Calculated properties

rev-vdW-DF2 run on inward diffusion of O at the Ir(100) surface, 1.7 O atoms/nm², from its most stable site up to 2.15 Å deep to that 2.15 to 4.3 Å deep (remark: not checked against measurements; the real surface reconstructs, unlike this one; the saddle leads to a state with a displaced host atom; not the effective barrier, as the route passes a lower minimum that would trap the atom) finished: saddle-point energy relative to the initial site, ZPE not included = 1.91 eV
r2SCAN+rVV10 on rescaled rev-vdW-DF2 geometries run on O diffusing outward at the Pd(111) surface, 9 O* per cell, areal density 15.1 nm⁻², weakest-binding O emerging from its minimum-energy site ≤ 2.15 Å deep to its minimum-energy surface site, other O* staying adsorbed (remark: not checked against measurements; a host atom moved far off its site; metastable, as a structure with a displaced host atom lies over 1 eV lower; the highest saddle may be that of a move along the surface; the saddle leads to a state with a displaced host atom; not the effective barrier, as the route passes a lower minimum that would trap the atom) finished: saddle-point energy relative to the initial site, ZPE not included = 1.77 eV
rev-vdW-DF2 run on O diffusing outward at the W(110) surface, 3 O* per cell, areal density 5.3 nm⁻², weakest-binding O emerging from its minimum-energy site ≤ 2.15 Å deep to its minimum-energy surface site, other O* staying adsorbed (remark: not checked against measurements; metastable, as a structure with another adatom moved lies lower; the saddle leads to a state with another adatom moved; not the effective barrier, as the route passes a lower minimum that would trap the atom) finished: saddle-point energy relative to the initial site, ZPE not included = 0.03 eV
r2SCAN+rVV10 on rescaled rev-vdW-DF2 geometries run on inward migration of oxygen at the Co/Si-terminated (110) surface of CoSi₂, 8 O adatoms per cell (9.9 per nm²), the least tightly bound one going from its lowest-energy adsorbed state to its lowest-energy absorbed state up to 2.15 Å deep, the rest staying on the surface (remark: not checked against measurements; the saddle leads to a state with a displaced host atom; not the effective barrier, as the route passes a lower minimum that would trap the atom) finished: saddle-point energy relative to the initial site, ZPE not included = 2.09 eV
r2SCAN+rVV10 on rescaled rev-vdW-DF2 geometries run on outward diffusion of O at the Mo/Si-terminated tetragonal MoSi2(110) surface, the most weakly bound atom of an adsorbed layer of 5.6 O atoms/nm² (3 per cell), with the others left on the surface, from its most stable site up to 2.15 Å deep to that on the surface (remark: not checked against measurements; metastable, as a structure with another adatom moved lies lower; a lower minimum on the inner side makes the barrier from there higher; the saddle leads to a state with another adatom moved; not the effective barrier, as the route passes a lower minimum that would trap the atom) finished: saddle-point energy relative to the initial site, ZPE not included = 0.29 eV
rev-vdW-DF2 run on inward migration of sulfur at the Ni/Si-terminated (111) surface of NiSi, lattice setting b < a < c, 1.3 × 10¹⁴ S atoms/cm², initial state the most stable site at depth ≤ 2.15 Å, final state the most stable site at depth 2.15–4.3 Å (remark: not checked against measurements; a whole plane shifted sideways, so it may depend on the slab's size; metastable, as a structure with a displaced host atom lies over 1 eV lower; the saddle leads to a state with a displaced host atom; not the effective barrier, as the route passes a lower minimum that would trap the atom) finished: saddle-point energy relative to the initial site, ZPE not included = 0.24 eV
r2SCAN+rVV10 on rescaled rev-vdW-DF2 geometries run on F diffusion into the Si-terminated C49-TiSi₂(021) surface, axes a < c < b, the most weakly bound atom of an adsorbed layer of 9.8 F atoms/nm² (8 per cell), with the others left on the surface, from its most stable site up to 2.37 Å deep to that 2.37 to 4.73 Å deep (remark: not checked against measurements; the real surface would probably be partly covered by its own adatoms; a host atom moved far off its site; metastable, as a structure with a displaced host atom lies lower; the saddle leads to a state with a displaced host atom; not the effective barrier, as the route passes a lower minimum that would trap the atom) finished: saddle-point energy relative to the initial site, ZPE not included = 0.25 eV
rev-vdW-DF2 run on O migration toward the surface in a ferromagnetic Ni(111) slab, weakest-bound of 2 O adatoms per supercell (4.2 atoms/nm²), from its preferred site 2.15 to 4.3 Å below the surface to its preferred subsurface site in the top 2.15 Å, others still adsorbed (remark: not checked against measurements; not the effective barrier, as the route passes a lower minimum that would trap the atom) finished: saddle-point energy relative to the initial site, ZPE not included = 1.07 eV
r2SCAN+rVV10 on rescaled rev-vdW-DF2 geometries run on inward migration of nitrogen at the Al/Rh-terminated (110) surface of RhAl, weakest-bound N_ads of 4 per cell (5.3 atoms nm⁻²), starting in the first 2.15 Å below the surface and ending 2.15–4.3 Å below it, both at minimum-energy sites, coadsorbates staying on the surface (remark: not checked against measurements; not the effective barrier, as the route passes a lower minimum that would trap the atom) finished: saddle-point energy relative to the initial site, ZPE not included = 1.87 eV
BEEF-vdW on rescaled rev-vdW-DF2 geometries run on outward S diffusion at the Si-terminated (112) surface of tetragonal WSi₂, 1.2 S nm⁻², initial state: lowest-energy site 2.15–4.3 Å deep, final state: lowest-energy site ≤ 2.15 Å deep (remark: not checked against measurements; metastable, as a structure with a displaced host atom lies over 1 eV lower; a lower route may have been missed; the saddle leads to a state with a displaced host atom; not the effective barrier, as the route passes a lower minimum that would trap the atom) finished: saddle-point energy relative to the initial site, ZPE not included = 0.63 eV
r2SCAN+rVV10 on rescaled rev-vdW-DF2 geometries run on outward diffusion of F at the Al-terminated γ-TiAl(110) surface, indices of the four-atom cell, the most weakly bound atom of an adsorbed layer of 4.4 F atoms/nm² (3 per cell), with the others left on the surface, from its most stable site 2.15 to 5 Å deep to that up to 2.15 Å deep (remark: not checked against measurements; the slab may have a lower magnetic state; not the effective barrier, as the route passes a lower minimum that would trap the atom) finished: saddle-point energy relative to the initial site, ZPE not included = 0.55 eV
r2SCAN+rVV10 on rescaled rev-vdW-DF2 geometries run on outward diffusion of P at the Al-terminated Al3Ti(110) surface, 1.4 P atoms/nm², from its most stable site 2.15 to 5 Å deep to that up to 2.15 Å deep (remark: not checked against measurements; metastable, as a structure with a displaced host atom lies over 1 eV lower; the saddle leads to a state with a displaced host atom; not the effective barrier, as the route passes a lower minimum that would trap the atom) finished: saddle-point energy relative to the initial site, ZPE not included = 0.47 eV
RPBE on rescaled rev-vdW-DF2 geometries run on outward B diffusion at NiSi₂(111) (Si-terminated), 2.0 B nm⁻², initial state: lowest-energy site 2.58–5.16 Å deep, final state: lowest-energy site ≤ 2.58 Å deep (remark: not checked against measurements; the saddle leads to a state with a displaced host atom; not the effective barrier, as the route passes a lower minimum that would trap the atom) finished: saddle-point energy relative to the initial site, ZPE not included = 0.13 eV
rev-vdW-DF2 run on C diffusion into the Ru(101̄1) surface, carbon at 1.5 atoms per nm², moving from its lowest energy minimum at depths up to 2.15 Å to its lowest at depths of 2.15 to 4.3 Å (remark: not checked against measurements; not the effective barrier, as the route passes a lower minimum that would trap the atom) finished: saddle-point energy relative to the initial site, ZPE not included = 2.03 eV
BEEF-vdW on rescaled rev-vdW-DF2 geometries run on inward diffusion of F at the Si/Ti-terminated TiSi(210) surface, axes b < c < a, the most weakly bound atom of an adsorbed layer of 10.3 F atoms/nm² (10 per cell), with the others left on the surface, from its most stable site up to 2.15 Å deep to that 2.15 to 4.3 Å deep (remark: not checked against measurements; metastable, as a structure with a displaced host atom lies over 1 eV lower; not the effective barrier, as the route passes a lower minimum that would trap the atom) finished: saddle-point energy relative to the initial site, ZPE not included = 0.88 eV
rev-vdW-DF2 run on outward diffusion of P at the Si-terminated TaSi2(10-12) surface, 1.0 P atoms/nm², from its most stable site 2.15 to 4.3 Å deep to that up to 2.15 Å deep (remark: not checked against measurements; metastable, as a structure with a displaced host atom lies over 1 eV lower; a lower route may have been missed; the saddle leads to a state with a displaced host atom; not the effective barrier, as the route passes a lower minimum that would trap the atom) finished: saddle-point energy relative to the initial site, ZPE not included = 0.17 eV